DFT results

| Compound | System | Functional | Remark | Elastic constant C44 [GPa] | Elastic constant C55 [GPa] | Elastic constant C66 [GPa] |
|---|---|---|---|---|---|---|
| polar Pca2₁ phase of ZrO₂ with 3.12 cat.% Mg and compensating vacancies on 1.56% of O sites | film orientation (001), biaxial strain +2%, alloy model: one Zr₃₁MgO₆₃ SQS, domain state: single, tensor axes: 1 = long axis, 3 = P direction from the fluorite reference | r²SCAN | not checked against measurements | 73 | 51 | 85 |
| polar orthorhombic (Pca21) Hf0.5Zr0.5O2 with Ca on 6.25% of the cation sites and compensating vacancies on 3.12% of the O sites | stress-free, one quasi-random Hf15Zr15Ca2O62 cell, single domain, axis 1 the long one and 3 along the polarization as counted from fluorite | r2SCAN+rVV10 | not checked against measurements | 84 | 77 | 108 |
| polar Pca2₁ phase of ZrO₂ with 6.25 cat.% In and compensating vacancies on 1.56% of O sites | film orientation (001), biaxial strain -2%, alloy model: one Zr₃₀In₂O₆₃ SQS, domain state: single, tensor axes: 1 = long axis, 3 = P direction from the fluorite reference | r²SCAN | not checked against measurements | 84 | 86 | 125 |
| cation-codoped polar orthorhombic HfO₂ containing In (3.12% of cation sites) and Ta (3.12% of cation sites) | zero stress, single Hf₃₀InTaO₆₄ SQS, single domain, axis 1 ∥ long axis, axis 3 ∥ P (fluorite reference) | r2SCAN+rVV10 | not checked against measurements | 98 | 97 | 139 |
| polar Pca2₁ phase of HfO₂ with 6.25 cat.% Mg and compensating vacancies on 3.12% of O sites | film orientation (001), biaxial strain +2%, alloy model: one Hf₃₀Mg₂O₆₂ SQS, domain state: single, tensor axes: 1 = long axis, 3 = P direction from the fluorite reference | r²SCAN | not checked against measurements | 76 | 61 | 90 |
| polar orthorhombic (Pca21) Hf0.5Zr0.5O2 with La on 6.25% of the cation sites, compensating vacancies on 1.56% of the O sites and uncompensated vacancies on 1.56% of the O sites | stress-free, one quasi-random Hf15Zr15La2O62 cell, single domain, axis 1 the long one and 3 along the polarization as counted from fluorite | HSE06 | not checked against measurements | 88 | 74 | 108 |
| polar orthorhombic (Pca21) ZrO2 with Gd on 6.25% of the cation sites and compensating vacancies on 1.56% of the O sites | (111) film at -2% biaxial strain, one quasi-random Zr30Gd2O63 cell, single domain, axis 1 the long one and 3 along the polarization as counted from fluorite | r2SCAN+rVV10 | not checked against measurements; the polar phase is strongly distorted | 62 | 63 | 94 |
| orthorhombic Pca2_1 ZrO₂:Ca (3.12% of cation sites) with compensating vacancies on 1.56% and additional uncompensated vacancies on 3.12% of the O sites | zero stress, single Zr₃₁CaO₆₁ SQS, single domain, axis 1 ∥ long axis, axis 3 ∥ P (fluorite reference) | r2SCAN+rVV10 | not checked against measurements | 79 | 77 | 108 |
| polar orthorhombic (Pca21) ZrO2 with uncompensated vacancies on 3.12% of the O sites | (001) film at -2% biaxial strain, Zr32O62 cell, single domain, axis 1 the long one and 3 along the polarization as counted from fluorite | PBEsol | not checked against measurements | 84 | 95 | 138 |
| polar orthorhombic (Pca21) Hf0.5Zr0.5O2 with Mg on 6.25% of the cation sites and compensating vacancies on 3.12% of the O sites | (001) film at +2% biaxial strain, one quasi-random Hf15Zr15Mg2O62 cell, single domain, axis 1 the long one and 3 along the polarization as counted from fluorite | LDA | not checked against measurements | 73 | 71 | 93 |
| cation-codoped polar orthorhombic Hf₀.₅Zr₀.₅O₂ containing Sc (3.12% of cation sites) and P (3.12% of cation sites) | zero stress, single Hf₁₅Zr₁₅ScPO₆₄ SQS, single domain, axis 1 ∥ long axis, axis 3 ∥ P (fluorite reference) | r²SCAN | not checked against measurements | 85 | 74 | 112 |
| cation-codoped polar orthorhombic Hf₀.₅Zr₀.₅O₂ containing La (3.12% of cation sites) and Ta (3.12% of cation sites) | zero stress, single Hf₁₅Zr₁₅LaTaO₆₄ SQS, single domain, axis 1 ∥ long axis, axis 3 ∥ P (fluorite reference) | LDA | not checked against measurements | 89 | 93 | 132 |
| polar orthorhombic (Pca21) HfO2 with Gd on 6.25% of the cation sites and compensating vacancies on 1.56% of the O sites | (001) film at 0% biaxial strain, one quasi-random Hf30Gd2O63 cell, single domain, axis 1 the long one and 3 along the polarization as counted from fluorite | PBEsol | not checked against measurements | 85 | 80 | 117 |
| Pca2_1 Hf₀.₅Zr₀.₅O₂:(La,Ti) with 6.25% La and 3.12% Ti on the cation sublattice and 1.56% charge-compensating V_O on the O sublattice | zero stress, single Zr₁₅Hf₁₄La₂TiO₆₃ SQS, single domain, axis 1 ∥ long axis, axis 3 ∥ P (fluorite reference) | r²SCAN | not checked against measurements | 81 | 65 | 104 |
| polar orthorhombic (Pca21) HfO2 with Zr on 50% of the cation sites, with the dopants filling adjacent cation planes in turn, normal to the polar phase's c axis | stress-free, Hf16Zr16O64 cell, single domain, axis 1 the long one and 3 along the polarization as counted from fluorite | r2SCAN+rVV10 | not checked against measurements | 93 | 95 | 135 |
| Te-doped polar orthorhombic ZrO₂ (Pca2₁) with Te on 3.12% of cation sites | zero stress, single Zr₃₁TeO₆₄ SQS, single domain, axis 1 ∥ long axis, axis 3 ∥ P (fluorite reference) | LDA | not checked against measurements | 87 | 94 | 127 |